First-principles data

At the r²SCAN level, Mg9PdSi10P20 (I-4) shows a rigidity modulus of 38 GPa and an E of 98 GPa.